DFT results

PBE gives hexagonal Hf$_{3}$P$_{2}$S$_{3}$ (space group No. 189) a density of states within about 0.2 eV of the Fermi level of 0.147 states/eV per atom. MS2 predicts that rhombohedral SnCr$_{3}$N (space group No. 166) (-1% biaxial strain in the (11-20) plane) has a density of states within about 0.4 eV of the Fermi level of 0.769 states/eV per atom and a largest spin moment on one atom of 1.763 μB. PET-OMAD-S (machine-learned potential) predicts that trigonal Pb$_{2}$CGe (space group No. 156) has an energy of formation of 1.0 eV per atom. rigid-ion Morse (force field) gives trigonal CaZrO$_{3}$ (calcium zirconate) (space group No. 156) (-1% biaxial strain in the (0001) plane) (remark: without LO-TO splitting) a top optical phonon of 795 cm⁻¹.